Ti2VPt5 (Ibam) was studied in DFT-r2SCAN, where its occupation n_3d per Ti atom equals 2.8, its occupied Ti 3d band center relative to the Fermi level equals -2.61 eV, its occupation n_3d per V atom equals 3.8, its occupied V 3d band center relative to the Fermi level equals -2.06 eV, its occupation n_5d per Pt atom equals 8.9 and its occupied Pt 5d band center relative to the Fermi level equals -3.93 eV.
MoWTe4 (#35) was studied in r2SCAN+rVV10, where its occupation n_5p per Te atom equals 4.1 and its centre of gravity of the occupied Te 5p states with respect to the top of the valence band equals -3.09 eV.